Fe2CdSiP [I4mm] was studied in HSE06, where its formation energy equals 0.3 eV/atom. Within PET-MAD-S 1.6 (machine-learned potential), Sn4PbTe5 [C2/m] is found to have a formation energy of -0.3 eV/atom.